Relaxed structures from a DFT study of Co on Ga's site at the threading edge (a-type) dislocation in GaN (P63mc)

They can include metastable forms and reference structures, such as a clean host or a free molecule. Learned potentials proposed many of the starting structures, and made any amorphous part.

The defect in the dipole's cell (CoGa339N340, charge -2, net moment 2.9 μB), relaxed in r2SCAN:
680
Lattice="27.1054 0 -0.0001 1.511 27.6512 -0.0001 0 0 10.3674" pbc="T T T"
Ga 7.868 4.747 -0.001
Ga 19.523 7.011 0
Ga 22.719 7.033 -0.001
Ga 17.975 9.807 0.004
Ga 21.074 9.773 0.004
Ga 14.912 9.944 0.003
Ga 24.165 9.851 0.005
Ga 27.194 10.045 0.004
Ga 11.897 10.13 0.003
Ga 3.012 10.373 -0.001
Ga 8.97 10.414 -0.001
Ga 19.52 12.546 0.005
Ga 22.579 12.568 0.005
Ga 16.498 12.695 0.004
Ga 25.588 12.766 0.003
Ga 13.503 12.897 0.003
Ga 1.444 13.056 0.003
Ga 10.528 13.124 0.004
Ga 4.452 13.264 0.003
Ga 7.515 13.285 0.004
Ga 21.038 15.263 0.002
Ga 18.054 15.427 0.002
Ga 24.018 15.47 0.002
Ga 15.08 15.665 0.003
Ga 26.981 15.767 0.003
Ga 12.082 15.864 0.005
Ga 2.895 15.973 0.005
Ga 9.048 16.014 0.006
Ga 5.969 16.055 0.005
Ga 16.73 18.417 0.005
Ga 25.331 18.477 0.005
Ga 13.702 18.606 0.004
Ga 1.27 18.683 0.004
Ga 10.625 18.747 0.005
Ga 4.377 18.795 0.004
Ga 7.507 18.815 0.004
Ga 9.118 21.542 0
Ga 5.892 21.557 0
N 17.978 9.817 1.949
N 21.078 9.78 1.948
N 24.17 9.86 1.948
N 11.879 10.147 1.949
N 27.211 10.055 1.946
N 3.035 10.376 1.928
N 8.943 10.419 1.928
N 5.989 10.65 1.905
N 19.526 12.561 1.94
N 22.573 12.582 1.94
N 16.504 12.705 1.945
N 25.582 12.775 1.943
N 13.509 12.916 1.948
N 1.437 13.066 1.941
N 10.533 13.136 1.943
N 4.439 13.293 1.934
N 7.527 13.314 1.935
N 21.037 15.293 1.923
N 18.047 15.428 1.935
N 24.023 15.471 1.934
N 15.083 15.683 1.947
N 26.975 15.78 1.944
N 12.087 15.879 1.947
N 2.887 15.988 1.943
N 9.058 16.03 1.945
N 5.97 16.067 1.944
N 19.573 18.106 1.909
N 22.488 18.123 1.909
N 16.691 18.437 1.942
N 25.367 18.494 1.941
N 13.683 18.619 1.946
N 1.287 18.692 1.945
N 4.384 18.799 1.948
N 7.51 18.819 1.949
N 10.622 18.755 1.948
N 18.587 21.151 1.932
N 23.467 21.172 1.931
N 15.489 21.297 1.947
N 26.583 21.338 1.946
N 19.522 1.53 1.96
N 16.192 1.589 1.963
N 22.859 1.575 1.963
N 12.818 1.747 1.962
N 26.25 1.727 1.962
N 2.559 1.91 1.964
N 9.423 1.925 1.965
N 5.995 2.087 1.971
N 17.883 4.279 1.959
N 21.164 4.265 1.959
N 24.472 4.337 1.96
N 14.588 4.374 1.961
N 0.728 4.497 1.962
N 11.246 4.537 1.963
N 4.165 4.708 1.97
N 7.822 4.728 1.971
N 19.525 7.011 1.955
N 22.733 7.032 1.955
N 16.324 7.076 1.956
N 25.954 7.147 1.956
N 13.122 7.215 1.957
N 2.091 7.363 1.954
N 9.894 7.416 1.955
N 5.211 7.798 1.954
N 6.78 7.808 1.955
N 14.907 9.956 1.95
N 12.314 21.445 1.952
N 2.68 21.48 1.951
N 5.899 21.548 1.953
N 9.113 21.535 1.954
N 21.031 23.625 2.041
N 17.509 23.88 1.967
N 24.562 23.895 1.966
N 14.133 24.06 1.959
N 27.96 24.078 1.958
N 4.2 24.221 1.958
N 10.807 24.208 1.959
N 7.507 24.266 1.959
N 19.349 26.459 1.967
N 22.716 26.458 1.967
N 15.938 26.637 1.962
N 26.144 26.636 1.961
N 2.444 26.812 1.961
N 12.554 26.813 1.961
N 5.831 26.966 1.963
N 9.18 26.966 1.964
Ga 19.916 19.939 2.489
Ga 22.141 19.955 2.488
Ga 17.852 0.662 2.586
Ga 21.191 0.66 2.586
Ga 14.474 0.822 2.589
Ga 24.583 0.819 2.589
Ga 0.886 0.998 2.59
Ga 11.087 1.002 2.59
Ga 4.307 1.17 2.588
Ga 7.681 1.172 2.588
Ga 16.219 3.432 2.59
Ga 19.521 3.372 2.59
Ga 22.83 3.417 2.59
Ga 12.884 3.585 2.59
Ga 26.184 3.562 2.591
Ga 2.481 3.749 2.594
Ga 9.501 3.767 2.594
Ga 5.995 3.965 2.595
Ga 17.909 6.118 2.593
Ga 21.135 6.103 2.593
Ga 14.687 6.214 2.592
Ga 24.373 6.173 2.592
Ga 0.528 6.329 2.592
Ga 11.451 6.375 2.591
Ga 3.817 6.527 2.593
Ga 8.177 6.549 2.594
Ga 19.52 8.846 2.597
Ga 16.403 8.915 2.597
Ga 22.65 8.867 2.597
Ga 25.757 8.979 2.598
Ga 13.325 9.056 2.598
Ga 1.7 9.184 2.599
Ga 10.293 9.244 2.599
Ga 4.611 9.551 2.593
Ga 7.379 9.567 2.593
Ga 17.98 11.649 2.597
Ga 21.058 11.608 2.596
Ga 24.131 11.691 2.597
Ga 14.946 11.799 2.597
Ga 27.151 11.896 2.596
Ga 11.947 11.997 2.596
Ga 3.007 12.196 2.596
Ga 8.974 12.239 2.596
Ga 5.988 12.405 2.596
Ga 19.512 14.38 2.594
Ga 22.574 14.4 2.593
Ga 16.5 14.54 2.594
Ga 25.582 14.607 2.594
Ga 13.525 14.765 2.595
Ga 1.438 14.898 2.595
Ga 10.53 14.968 2.596
Ga 4.447 15.097 2.598
Ga 7.507 15.119 2.598
Ga 21.036 17.094 2.576
Ga 18.058 17.251 2.588
Ga 24.014 17.292 2.588
Ga 15.132 17.533 2.594
Ga 26.937 17.62 2.594
Ga 12.116 17.719 2.594
Ga 2.861 17.813 2.596
Ga 5.952 17.89 2.596
Ga 9.053 17.856 2.596
Ga 16.987 20.268 2.585
Ga 25.078 20.317 2.584
Ga 13.861 20.455 2.586
Ga 28.22 20.52 2.587
Ga 4.306 20.629 2.59
Ga 10.693 20.589 2.59
Ga 7.504 20.651 2.591
Ga 19.191 22.921 2.583
Ga 22.874 22.938 2.582
Ga 15.77 23.121 2.58
Ga 26.31 23.158 2.58
Ga 2.56 23.312 2.586
Ga 12.435 23.28 2.586
Ga 5.864 23.385 2.588
Ga 9.145 23.373 2.588
Ga 21.031 25.515 2.581
Ga 17.605 25.712 2.582
Ga 24.467 25.724 2.582
Ga 14.209 25.894 2.587
Ga 27.882 25.91 2.587
Ga 4.166 26.062 2.587
Ga 7.506 26.112 2.588
Ga 10.838 26.052 2.587
N 17.913 6.127 4.547
N 21.128 6.114 4.546
N 14.711 6.218 4.545
N 24.348 6.183 4.545
N 0.447 6.325 4.542
N 11.536 6.366 4.542
N 3.561 6.492 4.523
N 8.439 6.512 4.523
N 19.517 8.843 4.541
N 16.404 8.906 4.541
N 22.644 8.863 4.54
N 13.342 9.043 4.54
N 25.741 8.97 4.538
N 1.662 9.168 4.534
N 10.334 9.224 4.536
N 4.539 9.539 4.505
N 7.454 9.556 4.506
N 17.969 11.632 4.536
N 21.057 11.595 4.536
N 24.14 11.674 4.535
N 14.939 11.783 4.539
N 27.158 11.881 4.536
N 11.943 11.978 4.54
N 3.004 12.191 4.527
N 8.979 12.234 4.529
N 5.99 12.37 4.517
N 19.5 14.349 4.525
N 22.589 14.37 4.525
N 16.494 14.526 4.533
N 25.59 14.596 4.532
N 13.517 14.745 4.54
N 1.445 14.886 4.535
N 10.523 14.956 4.537
N 4.454 15.08 4.532
N 7.501 15.101 4.533
N 21.039 17.014 4.494
N 18.084 17.244 4.517
N 23.992 17.287 4.517
N 15.147 17.514 4.539
N 26.923 17.606 4.537
N 12.119 17.705 4.541
N 2.858 17.802 4.539
N 9.049 17.844 4.541
N 5.95 17.881 4.54
N 20.244 19.857 4.541
N 21.815 19.868 4.54
N 17.128 20.245 4.543
N 24.94 20.299 4.542
N 13.902 20.446 4.547
N 28.181 20.516 4.545
N 4.295 20.63 4.546
N 10.702 20.585 4.547
N 7.502 20.651 4.546
N 2.558 23.326 4.55
N 5.863 23.397 4.55
N 9.144 23.382 4.55
N 17.846 0.698 4.555
N 21.197 0.699 4.555
N 14.472 0.85 4.553
N 24.585 0.852 4.553
N 0.886 1.028 4.554
N 11.087 1.027 4.555
N 4.312 1.203 4.559
N 7.677 1.203 4.559
N 19.52 3.396 4.552
N 22.829 3.443 4.551
N 16.219 3.455 4.552
N 12.892 3.603 4.552
N 26.175 3.585 4.551
N 2.466 3.766 4.558
N 9.517 3.78 4.559
N 5.996 4.028 4.571
N 19.197 22.936 4.569
N 22.871 22.956 4.568
N 15.776 23.125 4.551
N 26.304 23.166 4.55
N 12.437 23.289 4.551
N 21.032 25.585 4.571
N 17.602 25.74 4.552
N 24.47 25.756 4.552
N 14.207 25.917 4.552
N 27.884 25.937 4.552
N 4.17 26.088 4.553
N 7.506 26.131 4.553
N 10.834 26.074 4.554
Ga 4.885 7.712 5.089
Ga 7.111 7.727 5.09
Ga 19.521 1.546 5.181
Ga 16.192 1.607 5.18
Ga 22.857 1.597 5.18
Ga 12.823 1.765 5.181
Ga 26.245 1.75 5.181
Ga 2.553 1.932 5.18
Ga 9.429 1.944 5.18
Ga 5.995 2.119 5.178
Ga 17.883 4.287 5.181
Ga 21.162 4.275 5.181
Ga 24.463 4.35 5.18
Ga 14.595 4.382 5.179
Ga 0.708 4.505 5.177
Ga 11.266 4.541 5.176
Ga 4.12 4.729 5.183
Ga 7.868 4.747 5.183
Ga 19.523 7.011 5.184
Ga 22.719 7.033 5.183
Ga 16.336 7.073 5.183
Ga 25.91 7.144 5.181
Ga 13.169 7.208 5.18
Ga 1.945 7.35 5.181
Ga 10.044 7.399 5.181
Ga 17.975 9.807 5.188
Ga 21.074 9.773 5.188
Ga 14.912 9.944 5.187
Ga 24.165 9.851 5.188
Ga 27.194 10.045 5.187
Ga 11.897 10.13 5.187
Ga 3.012 10.373 5.183
Ga 8.97 10.414 5.183
Ga 5.99 10.573 5.172
Ga 19.52 12.546 5.189
Ga 22.579 12.568 5.189
Ga 16.498 12.695 5.187
Ga 25.588 12.767 5.187
Ga 13.503 12.897 5.187
Ga 1.444 13.057 5.186
Ga 10.528 13.124 5.187
Ga 4.452 13.265 5.187
Ga 7.515 13.285 5.187
Ga 21.038 15.262 5.186
Ga 18.054 15.427 5.186
Ga 24.018 15.47 5.186
Ga 15.081 15.666 5.187
Ga 26.979 15.769 5.187
Ga 12.082 15.864 5.189
Ga 2.895 15.974 5.189
Ga 9.048 16.015 5.19
Ga 5.969 16.055 5.189
Ga 19.649 18.1 5.181
Ga 22.415 18.118 5.182
Ga 16.735 18.42 5.187
Ga 25.326 18.481 5.188
Ga 13.703 18.607 5.188
Ga 1.269 18.684 5.188
Ga 10.625 18.747 5.188
Ga 4.377 18.796 5.188
Ga 7.507 18.816 5.188
Ga 18.85 21.118 5.184
Ga 23.209 21.14 5.183
Ga 15.577 21.288 5.181
Ga 26.497 21.334 5.181
Ga 12.341 21.447 5.183
Ga 2.653 21.488 5.182
Ga 9.118 21.542 5.184
Ga 5.892 21.557 5.184
Ga 21.032 23.701 5.192
Ga 17.528 23.894 5.183
Ga 24.544 23.913 5.182
Ga 14.146 24.075 5.18
Ga 27.946 24.099 5.18
Ga 4.196 24.242 5.181
Ga 10.81 24.226 5.181
Ga 7.506 24.284 5.181
Ga 19.349 26.488 5.182
Ga 22.717 26.49 5.182
Ga 15.946 26.657 5.181
Ga 26.135 26.661 5.181
Ga 2.439 26.84 5.181
Ga 12.557 26.836 5.181
Ga 5.833 26.992 5.18
Ga 9.177 26.991 5.18
N 19.522 1.529 7.146
N 16.191 1.589 7.146
N 22.86 1.576 7.145
N 12.818 1.748 7.145
N 26.251 1.728 7.145
N 2.559 1.91 7.148
N 9.423 1.925 7.148
N 17.883 4.279 7.143
N 21.164 4.265 7.143
N 24.472 4.338 7.143
N 14.588 4.374 7.144
N 0.728 4.497 7.146
N 11.245 4.538 7.147
N 19.525 7.011 7.139
N 22.733 7.032 7.139
N 16.324 7.076 7.14
N 25.954 7.147 7.14
N 13.122 7.215 7.141
N 2.091 7.363 7.137
N 9.894 7.416 7.138
N 5.211 7.797 7.138
N 6.78 7.808 7.139
N 17.978 9.817 7.133
N 21.078 9.781 7.132
N 24.17 9.86 7.132
N 14.907 9.956 7.134
N 11.879 10.147 7.132
N 27.211 10.055 7.13
N 3.036 10.376 7.112
N 8.943 10.419 7.112
N 5.989 10.65 7.089
N 19.526 12.561 7.124
N 22.573 12.583 7.124
N 16.504 12.705 7.129
N 25.582 12.775 7.126
N 13.509 12.916 7.132
N 1.437 13.066 7.125
N 10.533 13.136 7.126
N 4.439 13.292 7.118
N 7.527 13.314 7.119
N 21.037 15.294 7.106
N 18.047 15.429 7.118
N 24.023 15.471 7.117
N 15.082 15.682 7.13
N 26.975 15.78 7.127
N 12.087 15.878 7.13
N 2.887 15.988 7.127
N 9.058 16.03 7.129
N 5.97 16.067 7.128
N 19.573 18.108 7.094
N 22.488 18.125 7.094
N 16.69 18.436 7.124
N 25.368 18.493 7.123
N 13.683 18.618 7.13
N 1.287 18.692 7.128
N 4.384 18.799 7.131
N 7.51 18.819 7.133
N 10.622 18.755 7.132
N 18.581 21.145 7.108
N 23.472 21.166 7.107
N 15.487 21.296 7.131
N 26.584 21.338 7.13
N 12.313 21.445 7.135
N 2.681 21.48 7.135
N 5.899 21.548 7.137
N 9.113 21.535 7.137
N 17.496 23.886 7.142
N 24.575 23.901 7.141
N 14.13 24.061 7.14
N 27.963 24.079 7.14
N 4.201 24.221 7.141
N 10.806 24.209 7.142
N 7.507 24.266 7.142
N 19.341 26.46 7.148
N 22.725 26.46 7.147
N 15.935 26.638 7.145
N 26.147 26.637 7.145
N 2.445 26.813 7.144
N 12.553 26.814 7.144
N 5.831 26.966 7.147
N 9.18 26.967 7.147
N 5.995 2.087 7.155
N 4.165 4.709 7.154
N 7.822 4.728 7.155
N 21.031 23.634 7.17
Ga 19.915 19.942 7.681
Ga 22.142 19.958 7.679
Ga 17.85 0.663 7.777
Ga 21.194 0.662 7.777
Ga 14.473 0.824 7.774
Ga 24.585 0.82 7.774
Ga 0.887 0.999 7.774
Ga 11.086 1.002 7.774
Ga 4.308 1.17 7.772
Ga 7.681 1.172 7.772
Ga 16.218 3.433 7.775
Ga 19.521 3.372 7.775
Ga 22.83 3.417 7.775
Ga 12.883 3.586 7.774
Ga 26.184 3.562 7.775
Ga 2.481 3.749 7.778
Ga 9.501 3.767 7.778
Ga 5.995 3.965 7.779
Ga 17.909 6.118 7.777
Ga 21.135 6.103 7.777
Ga 14.687 6.214 7.776
Ga 24.373 6.174 7.776
Ga 0.528 6.33 7.775
Ga 11.451 6.375 7.775
Ga 3.817 6.527 7.776
Ga 8.177 6.549 7.777
Ga 19.52 8.846 7.78
Ga 16.403 8.915 7.781
Ga 22.65 8.867 7.781
Ga 25.757 8.979 7.782
Ga 13.325 9.056 7.781
Ga 1.7 9.185 7.783
Ga 10.293 9.244 7.782
Ga 4.611 9.551 7.777
Ga 7.379 9.568 7.776
Ga 17.98 11.649 7.781
Ga 21.058 11.609 7.78
Ga 24.131 11.691 7.781
Ga 14.946 11.799 7.781
Ga 27.151 11.896 7.779
Ga 11.947 11.996 7.78
Ga 3.007 12.196 7.78
Ga 8.974 12.239 7.78
Ga 5.988 12.405 7.78
Ga 19.512 14.38 7.777
Ga 22.574 14.401 7.777
Ga 16.5 14.54 7.778
Ga 25.582 14.608 7.777
Ga 13.525 14.765 7.779
Ga 1.438 14.898 7.779
Ga 10.53 14.968 7.78
Ga 4.447 15.097 7.782
Ga 7.507 15.119 7.782
Ga 21.036 17.095 7.761
Ga 18.058 17.251 7.772
Ga 24.013 17.293 7.772
Ga 15.131 17.532 7.777
Ga 26.937 17.619 7.778
Ga 12.116 17.718 7.778
Ga 2.861 17.813 7.78
Ga 5.952 17.89 7.78
Ga 9.053 17.856 7.779
Ga 16.982 20.264 7.773
Ga 25.082 20.314 7.773
Ga 13.859 20.454 7.771
Ga 28.222 20.519 7.771
Ga 4.307 20.629 7.774
Ga 10.692 20.589 7.773
Ga 7.504 20.651 7.775
Ga 19.142 22.912 7.795
Ga 22.923 22.931 7.794
Ga 15.76 23.121 7.768
Ga 26.32 23.158 7.768
Ga 2.562 23.312 7.77
Ga 12.433 23.28 7.769
Ga 5.865 23.385 7.772
Ga 9.144 23.373 7.772
Ga 21.032 25.538 7.792
Ga 17.599 25.715 7.775
Ga 24.473 25.727 7.775
Ga 14.207 25.895 7.772
Ga 27.885 25.911 7.772
Ga 4.167 26.062 7.771
Ga 7.506 26.112 7.771
Ga 10.838 26.052 7.771
N 17.839 0.707 9.741
N 21.205 0.707 9.741
N 14.47 0.852 9.737
N 24.587 0.854 9.737
N 0.887 1.029 9.738
N 11.086 1.028 9.738
N 4.312 1.204 9.743
N 7.677 1.203 9.743
N 19.52 3.397 9.735
N 22.831 3.446 9.735
N 16.217 3.457 9.736
N 12.891 3.604 9.736
N 26.176 3.586 9.735
N 2.467 3.766 9.742
N 9.516 3.78 9.743
N 17.913 6.128 9.73
N 21.129 6.114 9.73
N 14.711 6.219 9.729
N 24.349 6.184 9.729
N 0.447 6.325 9.725
N 11.536 6.366 9.726
N 3.561 6.492 9.706
N 8.439 6.513 9.707
N 19.517 8.843 9.725
N 16.404 8.907 9.725
N 22.644 8.864 9.724
N 13.342 9.043 9.723
N 25.741 8.97 9.722
N 1.662 9.168 9.718
N 10.334 9.224 9.719
N 4.54 9.539 9.689
N 7.454 9.556 9.69
N 17.969 11.632 9.72
N 21.057 11.595 9.719
N 24.14 11.674 9.719
N 14.939 11.782 9.723
N 27.158 11.881 9.72
N 11.943 11.977 9.723
N 3.005 12.191 9.711
N 8.979 12.233 9.712
N 5.99 12.37 9.7
N 19.501 14.349 9.709
N 22.588 14.37 9.708
N 16.494 14.525 9.717
N 25.591 14.595 9.716
N 13.516 14.743 9.723
N 1.446 14.885 9.718
N 10.523 14.955 9.721
N 4.454 15.079 9.716
N 7.501 15.101 9.717
N 21.038 17.015 9.678
N 18.083 17.243 9.701
N 23.992 17.286 9.701
N 15.143 17.51 9.722
N 26.926 17.602 9.72
N 12.117 17.704 9.725
N 2.859 17.801 9.723
N 9.049 17.844 9.724
N 5.95 17.881 9.724
N 20.244 19.861 9.728
N 21.819 19.872 9.727
N 17.115 20.234 9.729
N 24.953 20.287 9.728
N 13.897 20.444 9.731
N 28.186 20.514 9.729
N 4.297 20.629 9.73
N 10.7 20.585 9.73
N 7.502 20.651 9.73
N 19.107 22.918 9.732
N 22.96 22.941 9.731
N 15.755 23.126 9.736
N 26.326 23.167 9.735
N 2.564 23.326 9.733
N 12.43 23.289 9.734
N 5.864 23.397 9.733
N 9.143 23.382 9.734
N 21.033 25.636 9.731
N 17.598 25.742 9.741
N 24.475 25.758 9.74
N 14.204 25.918 9.737
N 27.886 25.939 9.736
N 4.171 26.088 9.737
N 7.505 26.131 9.736
N 10.833 26.075 9.737
N 5.996 4.028 9.755
Ga 4.885 7.712 10.272
Ga 7.111 7.727 10.273
Ga 19.521 1.544 10.361
Ga 16.191 1.609 10.364
Ga 22.859 1.599 10.364
Ga 12.823 1.765 10.364
Ga 26.245 1.751 10.364
Ga 2.554 1.933 10.364
Ga 9.429 1.944 10.364
Ga 5.995 2.12 10.361
Ga 17.883 4.287 10.364
Ga 21.162 4.275 10.364
Ga 14.594 4.383 10.363
Ga 24.464 4.351 10.363
Ga 0.708 4.505 10.361
Ga 11.266 4.542 10.36
Ga 4.12 4.73 10.366
Ga 16.335 7.073 10.366
Ga 25.91 7.145 10.365
Ga 13.168 7.209 10.364
Ga 1.945 7.35 10.365
Ga 10.044 7.399 10.365
Ga 5.99 10.573 10.356
Ga 19.648 18.104 10.363
Ga 22.416 18.121 10.363
Ga 18.836 21.129 10.364
Ga 23.223 21.153 10.363
Ga 15.573 21.287 10.363
Ga 26.502 21.333 10.362
Ga 12.339 21.447 10.366
Ga 2.655 21.488 10.366
Co 21.031 23.68 10.355
Ga 17.52 23.885 10.362
Ga 24.552 23.904 10.361
Ga 14.139 24.075 10.364
Ga 27.953 24.099 10.364
Ga 4.198 24.242 10.365
Ga 10.807 24.227 10.365
Ga 7.506 24.284 10.365
Ga 19.365 26.48 10.357
Ga 22.701 26.483 10.357
Ga 15.947 26.657 10.364
Ga 26.134 26.661 10.364
Ga 2.44 26.84 10.364
Ga 12.556 26.837 10.364
Ga 5.834 26.992 10.363
Ga 9.177 26.991 10.363
